Within DFT-PBEsol, a (11-20) film of YAu2In (about 9 Å thick (on the ordered crystal's own axes), with Pt for the outermost Au) is found to have a theoretical Eg of 0.00 eV.

Within DFT-PBEsol, Cu₂AgMg(100) surface (space group No. 139) (5.8 Å film) is found to have a theoretical Eg of 0.00 eV.

Within DFT-r2SCAN, HgCd₂S₂Se (space group No. 36) is found to have a theoretical Eg of 0.85 eV.

Within DFT (LDA), the (100) surface of CaYIr2Ga (space group Imm2) (10.1 Å film) is found to have a theoretical Eg of 0.00 eV.

Within DFT-PBEsol, AlRh₂Mg₂(100) surface (space group No. 127) (9.4 Å film) is found to have a theoretical Eg of 0.00 eV.

Within GAM, CoRhTa₂ (space group No. 47) is found to have a theoretical Eg of 0.00 eV.

Pt₂IrNb₃(110) surface (space group No. 123) (6.0 Å film) was studied in DFT-HSE06, where its theoretical Eg equals 0.00 eV.

Within HSE03, CuAgHfP2 (space group Cm) is found to have a theoretical Eg of 0.00 eV.

AlMo₂SiGe₂ (space group No. 38) was studied in DFT-HSE06, where its theoretical Eg equals 0.00 eV.

ReMoB4 (space group Cm) was studied in PBEsol+DMFT, where its theoretical Eg equals 0.00 eV.

Within DFT-HSE06, Rh₂Ge(100) surface (space group No. 62) (5.4 Å film) is found to have a theoretical Eg of 0.00 eV.

Within DFT-HSE06, Ba₂SeTe(110) surface (space group No. 123) (6.8 Å film) is found to have a theoretical Eg of 2.78 eV.

A sheet of Sc2S3 (space group P-3m1) (1 layer) was studied in GW (G₀W₀@r2SCAN), where its theoretical Eg equals 3.94 eV. Experiment gives bulk Sc2S3 (Fddd) a band gap of 2.8 eV.

Within DFT-HSE06, GaAg₂CaS₄(100) surface (space group No. 121) (16.9 Å film) is found to have a theoretical Eg of 0.00 eV.

Within HISS, ZnSc₆Se₅(010) surface (space group No. 12) (17.2 Å film) is found to have a theoretical Eg of 0.00 eV.

Within DFT-HSE06, TaPt8 (space group I4/mmm) is found to have a theoretical Eg of 0.00 eV.